{"compound": "BaIr2AsP", "space_group": "I4mm", "method": "r²SCAN", "ratio of absorption cross-section to particle volume for a small sphere suspended in water at wavelengths of 400 to 700 nm [μm²/μm³]": 15, "ratio of absorption cross-section to particle volume for a small sphere suspended in water at wavelengths of 700 to 1350 nm [μm²/μm³]": 8.6}
{"compound": "Ir2CuZn8 intermetallic", "space_group": "Immm, orthorhombic", "method": "r²SCAN", "ratio of absorption cross-section to particle volume for a small sphere suspended in water at wavelengths of 400 to 700 nm [μm²/μm³]": 17, "ratio of absorption cross-section to particle volume for a small sphere suspended in water at wavelengths of 700 to 1350 nm [μm²/μm³]": 4.9}
{"compound": "Ta6PtGa intermetallic", "space_group": "Pm-3, cubic", "method": "r²SCAN", "ratio of absorption cross-section to particle volume for a small sphere suspended in water at wavelengths of 400 to 700 nm [μm²/μm³]": 12, "ratio of absorption cross-section to particle volume for a small sphere suspended in water at wavelengths of 700 to 1350 nm [μm²/μm³]": 3.0}
{"compound": "BaSrAgZn intermetallic", "space_group": "Amm2, orthorhombic", "method": "r²SCAN", "ratio of absorption cross-section to particle volume for a small sphere suspended in water at wavelengths of 400 to 700 nm [μm²/μm³]": 42, "ratio of absorption cross-section to particle volume for a small sphere suspended in water at wavelengths of 700 to 1350 nm [μm²/μm³]": 6.2}